Calculated properties

[rev-vdW-DF2] monoclinic ordered BiSe0.5S1.5 (space group Cm): average volume per atom = 25 A^3/atom
[SevenNet-l3i5 (machine-learned potential)] tetragonal MgRh5Y4 (space group P4/mmm), neutral rhodium vacancy (V_Rh) (site 1 of 3), 40-atom cell, from the pure elements: E_form = 1.5 eV
[rev-vdW-DF2] rhombohedral Cl3V (space group R-3), ultrathin sheet, 2 layers: electron work function = 6.0 eV
[r2SCAN] trigonal Al2AsGa6Sb7 (space group P3m1), neutral gallium vacancy (V_Ga) (site 2 of 6), 48-atom cell, from the pure elements: E_form = 2.6 eV
[HSE06] cubic CuPtSb (space group F-43m), (110) slab, 6.4 Å film (remark: doubtful: it includes the strain energy of another functional's geometry): surface energy = 0.9 J m⁻²
[PET-OMAD-S (machine-learned potential)] tetragonal Ag2Au3 (space group P4/m) (remark: without LO-TO splitting): highest optical phonon frequency at Γ = 154 cm⁻¹
[r2SCAN] tetragonal Co2Si3W (space group P-4m2), niobium-on-tungsten substitution (Nb_W), 1 in 4: cell length a = 3.843 Å, cell length c = 5.482 Å, average nearest-neighbor distance at the 4-coordinate dopant site = 2.383 Å, volumetric strain based on volume per atom = 0.754 %
[LDA (VWN)] hexagonal GeNb3Si2Ti3 (space group P-62m): theoretical bandgap = 0.0 eV
[LDA] tetragonal Fe2NiPt (space group I4/mmm) (remark: doubtful: it includes the strain energy of another functional's geometry): enthalpy of formation = -0.1 eV/atom
[HSE06] monoclinic AlGa2NP2 (space group Cm), neutral gallium vacancy (V_Ga) (site 1 of 4), 36-atom cell: theoretical widest band gap in the vicinity of the Fermi level = 0.703 eV, theoretical HOMO-LUMO gap = 0.000 eV
[PBEsol] cubic AlMn (space group Pm-3m), hafnium-on-manganese substitution (Hf_Mn), 1 in 16 (remark: doubtful): total magnetic moment per cell = 25.74 Bohr magnetons
[r2SCAN] hexagonal Ge3IrLa2 (space group P6/mmm), hafnium-on-lanthanum substitution (Hf_La) (next to 12 Ge), 1 in 8: cell length a = 8.490 Å, cell length c = 4.257 Å, average nearest-neighbor distance at the 12-coordinate dopant site = 3.217 Å, volumetric strain based on volume per atom = -3.540 %
[DSH] hexagonal GaO3Sc (space group P6_3cm): theoretical bandgap = 6.0 eV
[PET-OMat-S (machine-learned potential)] tetragonal Co2GaZn2 (space group P4/mbm): bulk elastic modulus = 127 GPa
[SG4] hexagonal Ge3NZr5 (space group P6_3/mcm), carbon-on-nitrogen substitution (C_N), 1 in 4 (remark: doubtful: it includes the strain energy of another functional's geometry): ΔE_sub = 2.0 eV
[r2SCAN] Nb2WMo6 (space group C2/m): average volume per atom = 16 A^3/atom
[r2SCAN] Ti3FeAl3Si2 (space group P31m), neutral Si vacancy, 27-atom cell, from the pure elements: E_form = 2.3 eV
[MACE-MPA-0 (machine-learned potential)] rhombohedral BaLa4O9Sr2 (space group R3): Hill-averaged shear modulus GH = 21.90 GPa, E_VRH = 60.47 GPa, C11 = 140.4 GPa, C12 = 76.37 GPa, C13 = 45.37 GPa, C33 = 146.3 GPa
[HSE06] orthorhombic GaIn5P6 (space group C222): theoretical widest band gap in the vicinity of the Fermi level = 1.522 eV, theoretical HOMO-LUMO gap = 1.522 eV
[r2SCAN] cubic RhSn2 (space group Fm-3m), antimony-on-tin substitution (Sb_Sn), 1 in 16: ΔE_sub = 0.0 eV
[HSE06] AlCl3, tin-on-aluminum substitution (Sn_Al) in a sheet, 1 in 8: ΔE_sub = 3.4 eV
[r2SCAN] UAl3 (space group Pm-3m), neutral U interstitial, 32-atom cell: density of states within about 0.4 eV of the Fermi energy = 0.710 states/eV per atom, spin polarisation near the Fermi level = 1.94 %, total magnetic moment per cell = 1.473 Bohr magnetons, maximum site-projected spin moment = 2.458 Bohr magnetons
[PBEsol] Y2Cu2O5 (space group Pnma), Li substituting for Cu (4-fold site), 1 in 8: total magnetic moment per cell = 0.000 Bohr magnetons, maximum site-projected spin moment = 0.341 Bohr magnetons
[PET-OMat-S (machine-learned potential)] monoclinic Ba2HfLaO6 (space group C2/m), scandium-on-hafnium substitution (Sc_Hf), 1 in 4: ΔE_sub = 3.2 eV
[r2SCAN] orthorhombic AsP2Rb2 (space group Fmmm), neutral arsenic antisite on the phosphorus site (As_P), 50-atom cell: average outward breathing displacement of the defect's nearest neighbours = 0.073 Å, greatest distance moved by any host atom = 0.081 Å
[PBEsol] rhombohedral As4BGa4Sb (space group R3m), (11-20) slab, 5.9 Å film: conduction band minimum below the vacuum level = 4.6 eV
[HSE06] monoclinic PtS3Se7Sn4 (space group Cm), ultrathin sheet, 1 layer (remark: doubtful): conduction band minimum below the vacuum level = 4.9 eV
[r2SCAN] hexagonal InMg3 (space group P6_3/mmc), neutral magnesium antisite on the indium site (Mg_In), 24-atom cell: density of states within about 0.4 eV of the Fermi energy = 0.396 states/eV per atom
[HSE06] trigonal BiCoCuSn (space group P3m1): density of states within about 0.2 eV of the Fermi energy = 0.437 states/eV per atom, avg. Fermi velocity vF = 6.656 10⁵ m/s
[LDA] hexagonal Ni6P4Sc (space group P-6m2): density of states within about 0.4 eV of the Fermi energy = 0.540 states/eV per atom
[r2SCAN] CuIrS2 (space group P21/m): average electron effective mass = 0.38 m_e
[r2SCAN] orthorhombic AgCu3Sb4Sr2 (space group C222): density of states within about 0.4 eV of the Fermi energy = 0.292 states/eV per atom